Computed values

Ge3Si5 (space group Amm2) (-2.4% uniaxial strain along [010], other dimensions held) was studied in SevenNet-l3i5 (machine-learned potential) (remark: without LO-TO splitting), where its highest-frequency Γ mode without LO–TO splitting equals 446 cm⁻¹.
YGaAlN3 (space group P3m1) was studied in DFT-PBE, where its formation energy equals -0.79 eV/atom.
Within DFT-PBEsol, GaAlO3 (space group R32) (-2% biaxial strain in the (0001) plane) is found to have a lattice constant a of 4.798 Å, a cell length c of 13.41 Å, a theoretical density of 5.392 g/cc, an average distance from each atom to its closest neighbor of 1.878 Å, a min. Al–1NN distance of 1.855 Å and a distance from Al to its farthest first-shell neighbor of 1.967 Å.
Within SCAN, Mg2Cd2SeTe3 (space group R3m) is found to have a computed lowest direct bandgap of 1.071 eV.
Within GFN1-xTB (tight binding), NbTi3O8 (space group C2/m) is found to have a density of states within about 0.4 eV of the Fermi energy of 0.397 states/eV per atom.
CuPt-ordered InGaSb2 was studied in DFT-r2SCAN, where its volume per atom equals 32.1 Å³ per atom.
Within PBE+D3(BJ), MoSTe (space group P3m1) (+0.5% biaxial strain in the (0001) plane) is found to have a lattice constant a of 3.336 Å, a cell length c of 25.67 Å, a theoretical density of 6.860 g/cc, an average distance from each atom to its closest neighbor of 2.542 Å, a min. S–1NN distance of 2.417 Å and a distance from S to its farthest first-shell neighbor of 2.442 Å.
Sc3InN4 (space group C2/m) was studied in DFT-PBEsol, where its volume per atom equals 11.5 Å³ per atom.
WMoN2 (space group Pmm2) ((010) biaxial strain, ε = +3%) was studied in DFT-PBE, where its distance from N to its farthest first-shell neighbor equals 2.267 Å and its strain perpendicular to the (010) plane equals -1.894 %.
Within SevenNet-0 (machine-learned potential), SnSi5C3Ge3 (space group Cm) is found to have a Hill-averaged shear modulus GH of 36.40 GPa, a modulus of elasticity (Hill average) of 97.24 GPa, a VRH Poisson's ratio of 0.336, a polycrystalline longitudinal sound velocity of 5.716 km s⁻¹, a S-wave velocity of the polycrystalline material of 2.843 km s⁻¹ and an elastic-constant Debye temperature TD of 378.8 K.
Within GLLB-SC, BaCd2P2 (space group P-3m1) is found to have a hole effective mass mh* harmonically averaged over directions of 0.217 m_e.
In2PAs (space group P-4m2) was studied in SevenNet-l3i5+D3(BJ) (machine-learned potential) (remark: without LO-TO splitting), where its highest-frequency Γ mode without LO–TO splitting equals 320 cm⁻¹.
klockmannite CuSe (space group P63/mmc) (-1% strain applied along the [0001] axis) was studied in PBE+D4, where its density of states within about 0.4 eV of the Fermi energy equals 0.343 states/eV per atom.
Within PET-MAD-S 1.6 (machine-learned potential), CsAgO (space group I4/mmm) ((001) biaxial strain, ε = -1%) is found to have a lowest optical phonon frequency at Γ (imaginary shown as negative) of 31.57 cm⁻¹.
Within DFT (LDA), VSeS (space group P-6m2) (remark: doubtful: it includes the strain energy of another functional's geometry) is found to have a formation energy of -0.94 eV/atom.
Pt2NiAg2Cu7 (space group Pmm2) (+2% biaxial strain in the (001) plane) was studied in DFT (LDA), where its density of states within about 0.4 eV of the Fermi energy equals 0.452 states/eV per atom, its strain energy Es equals 4.310 meV/atom and its half-trace of the in-plane stress tensor (compression negative) equals 2.587 GPa.